{"formula": "MoF6 + Al(CH3)3 → Mo(CH3)F5 + Al(CH3)2F TS (ligand exchange, gas phase)", "case": "on the S = 0 spin surface", "xc": "ωB97X-D3(BJ)", "Al···F separation in the nascent bond [Å]": 2.02, "MBO(Al···F) for the bond being formed": 0.24}
{"formula": "product complex of the vapor-phase ligand redistribution MoF6 + Al(CH3)2Cl → MoClF5 + Al(CH3)2F", "case": "multiplicity: singlet", "xc": "ωB97X-D3(BJ)", "r(Al–F) for the bond made in the reaction [Å]": 1.83, "aluminum-fluorine bond order from Mayer analysis for the bond that the reaction forms": 0.53}
{"formula": "the product complex of the gas-phase ligand exchange AlF3 + Zn(C2H5)2 → Al(C2H5)F2 + Zn(C2H5)F", "case": "singlet", "xc": "ωB97X-D3(BJ)", "Al-F internuclear distance for the bond broken in going from reactants to products [Å]": 1.79, "bond order (Mayer) of the Al–F bond broken on going from reactants to products": 0.63, "Zn-C internuclear distance for the bond broken in going from reactants to products [Å]": 4.20, "bond order (Mayer) of the Zn–C bond broken on going from reactants to products": 0.00, "r(Al–C) for the bond made in the reaction [Å]": 1.94, "aluminum-carbon bond order from Mayer analysis for the bond that the reaction forms": 1.05}
{"formula": "product complex of the vapor-phase ligand redistribution SiF4 + AlH(CH3)2 → SiHF3 + Al(CH3)2F", "case": "multiplicity: singlet", "xc": "ωB97X-D3(BJ)", "r(Al–F) for the bond made in the reaction [Å]": 1.73, "aluminum-fluorine bond order from Mayer analysis for the bond that the reaction forms": 0.82}
{"formula": "vapor-phase conversion of AlF3 and AlCl3 into AlClF2 and AlCl2F by exchange of ligands", "xc": "ωB97X-D3(BJ)", "distance between the Al and F atoms of the reacting bond in the first reactant [Å]": 1.64, "MBO of the reacting Al–F bond in reactant 1": 1.15, "Hirshfeld atomic charge on aluminum in reactant 1 [e]": 0.86, "d(Al–Cl) of the reacting bond in the second reactant [Å]": 2.07, "Mayer bond order of the reacting Al-Cl bond in the second reactant": 1.27, "charge on the aluminum centre in the second reactant by Hirshfeld partitioning [e]": 0.54}
{"formula": "product complex of the vapor-phase ligand redistribution InF3 + Al(C2H5)3 → In(C2H5)F2 + Al(C2H5)2F", "case": "multiplicity: singlet", "xc": "ωB97X-D3(BJ)", "r(Al–F) for the bond made in the reaction [Å]": 1.82, "aluminum-fluorine bond order from Mayer analysis for the bond that the reaction forms": 0.63}
{"formula": "MoF6 + AlCl3 → MoClF5 + AlCl2F TS (ligand exchange, gas phase)", "case": "2-step reaction in the singlet state, step 1", "xc": "ωB97X-V", "r(Al–F) for the bond made in the reaction [Å]": 1.88, "aluminum-fluorine bond order from Mayer analysis for the bond that the reaction forms": 0.44}
{"formula": "an intermediate of the gas-phase ligand exchange HfF4 + Al(CH3)2Cl → HfClF3 + Al(CH3)2F", "case": "singlet, with both the old and the new bonds", "xc": "ωB97X-D3(BJ)", "r(Al–F) for the bond made in the reaction [Å]": 1.78, "aluminum-fluorine bond order from Mayer analysis for the bond that the reaction forms": 0.66}
{"formula": "gaseous AlF⁺", "case": "doublet, cation of: aluminium monofluoride", "xc": "ωB97X-D3(BJ)", "r(Al-F) [Å]": 1.606}
{"formula": "product complex of the vapor-phase ligand redistribution RuF5 + AlH3 → RuHF4 + AlH2F", "case": "total spin 3/2", "xc": "ωB97X-V", "remark": "a structure keeps a stray imaginary mode", "r(Al–F) for the bond made in the reaction [Å]": 1.65, "aluminum-fluorine bond order from Mayer analysis for the bond that the reaction forms": 1.11}
{"formula": "prereaction complex for the ligand exchange RuF5(g) + Al(CH3)3(g) → Ru(CH3)F4(g) + Al(CH3)2F(g)", "case": "total spin 3/2", "xc": "ωB97X-D3(BJ)", "r(Al–F) for the bond made in the reaction [Å]": 1.75, "aluminum-fluorine bond order from Mayer analysis for the bond that the reaction forms": 0.66}
{"formula": "the product complex of the gas-phase ligand exchange AlF3 + TiCl4 → AlClF2 + TiCl3F", "case": "singlet", "xc": "ωB97X-D3(BJ)", "Al-F internuclear distance for the bond broken in going from reactants to products [Å]": 1.79, "bond order (Mayer) of the Al–F bond broken on going from reactants to products": 0.63, "Ti-Cl internuclear distance for the bond broken in going from reactants to products [Å]": 4.37, "bond order (Mayer) of the Ti–Cl bond broken on going from reactants to products": 0.00, "r(Al–Cl) for the bond made in the reaction [Å]": 2.07, "aluminum-chlorine bond order from Mayer analysis for the bond that the reaction forms": 1.24}